Simulation summary

formula  functional  remark  thermochemical threshold at 0 K [eV]
gas-phase ion-pair formation e⁻ + PH2(NHtBu) → PH(NHtBu)⁺ + H⁻ + e⁻  ωB97M-V//ωB97X-D3(BJ)  not checked against measurements  9.00